First-principles data

| Crystal | Symmetry | Method | Remark | Mixing enthalpy with respect to R-3m Cs5AuAs2 and R-3m Cs5AuP2 [meV per atom] |
|---|---|---|---|---|
| Cs5AuAsP | R3m, #160 | LDA | doubtful: it includes the strain energy of another functional's geometry | -0.710 |